First-principles data

[rev-vdW-DF2] WS2 (space group Pa-3), 1 GPa: density = 8.083 g/cm³, mean distance to the nearest neighbour = 2.416 Å, shortest distance from W to another atom = 2.416 Å [expt.: WS2 (tungstenite, hexagonal, P63/mmc) at ambient pressure: density 7.5 g/cm³ (283 K)]